DFT results

With optB88-vdW, we obtain for a nanosheet of germanium selenide (GeSe) (lattice parameters set to GeS values) (remark: doubtful: it relaxed to a cell whose proportions differ from the given one's by over 8%; without LO-TO splitting) a top optical phonon of 215 cm⁻¹.

With LDA, we obtain for a nanosheet of Zn2NBr (under an in-plane biaxial strain of +2%) (remark: without LO-TO splitting) a top optical phonon of 645 cm⁻¹.

Calculations on Sn2Al5 (space group I4/mmm) with SevenNet-l3i5 (machine-learned potential) (remark: without LO-TO splitting) yield a top optical phonon of 259 cm⁻¹.

Calculations on rhombohedral zinc metatitanate (ZnTiO3) (space group No. 148) (lattice parameters set to CdTiO3 values) with PBE (remark: without LO-TO splitting) yield a top optical phonon of 626 cm⁻¹.